When a neutral yttrium antisite on the palladium site (site 2 of 3) in Y$_{3}$Pd$_{4}$ (space group R$\bar{3}$, No. 148) (28-atom cell, Pd-rich) is calculated with PBEsol, the E$_{f}$ is 3.4 eV. When a neutral hafnium antisite on the beryllium site (site 6 of 10) in Be$_{24}$HfMn (space group C2/m, No. 12) (26-atom cell, from the pure elements) is calculated with AM05 (remark: doubtful: it includes the strain energy of another functional's geometry), the E$_{f}$ is 0.4 eV. We ran r2SCAN+D3(BJ) on a neutral missing gallium atom in hexagonal GaP (under -1.5% of biaxial strain in the (0001) plane, 36-atom cell, P-rich) (remark: doubtful: it includes the strain energy of another functional's geometry) and found that its E$_{f}$ is 3.8 eV. We ran r2SCAN on a neutral N vacancy (site 2 of 4) in Ge2SiN4 (space group Cc) (28-atom cell, from the pure elements) and found that its E$_{f}$ is 3.6 eV. When a neutral missing barium atom in tetragonal BaTiO$_{3}$ (30-atom cell, from the pure elements) is calculated with SevenNet-0 (machine-learned potential), the E$_{f}$ is 8.1 eV. When the neutral nitrogen interstitial in Mo (32-atom cell, from the pure elements) is calculated with MACE-MPA-0 (machine-learned potential), the E$_{f}$ is 0.7 eV. When a neutral missing arsenic atom (next to 1 Ga and 3 In) in CuPt-ordered In$_{0.5}$Ga$_{0.5}$As (space group R3m, No. 160) (28-atom cell, from the pure elements) is calculated with MACE-MPA-0 (machine-learned potential), the E$_{f}$ is 1.6 eV. When a neutral La vacancy in La3AgGeS7 (space group P63) (24-atom cell, from the pure elements) is calculated with revPBE+D3(BJ), the E$_{f}$ is 8.9 eV. We ran r2SCAN on a neutral missing sulfur atom (next to 2 Mo and 1 W) in a sheet of W$_{2}$MoS$_{6}$ (27-atom cell, from the pure elements) and found that its E$_{f}$ is 3.1 eV. When a neutral N vacancy (next to 1 P) in TiPN3 (space group Amm2) (30-atom cell, from the pure elements) is calculated with PBEsol (remark: doubtful), the E$_{f}$ is 1.8 eV. We ran LDA on the neutral copper interstitial in ordered GaP$_{0.5}$As$_{0.5}$ (space group Pm, No. 6) (24-atom cell, from the pure elements) (remark: doubtful: it includes the strain energy of another functional's geometry) and found that its E$_{f}$ is 1.8 eV. When a neutral missing mercury atom in stannite Cu$_{2}$HgGeS$_{4}$ (space group I$\bar{4}$2m, No. 121) (under +1.5% of biaxial strain in the (001) plane, 32-atom cell, from the pure elements) is calculated with PBEsol, the E$_{f}$ is 1.2 eV.